Calculated properties

According to r²SCAN+U, PuRb₃F₆ (space group C2) has a ⟨q_Bader⟩(Rb) of 0.91 e, a ⟨q_Bader⟩(Pu) of 2.27 e and a ⟨q_Bader⟩(F) of -0.83 e.

According to r²SCAN, ZnPtIr₂Mg₂Y₃ (space group Amm2) has a DOS at the Fermi level of 0.60 per eV per atom.

At the HSE06 level, K3Ba2PuO6 (space group C2/m) shows a computed band gap of 3.08 eV.

At the r²SCAN level, ZnGeAsP (space group I212121) shows a me* of 0.25 m_0.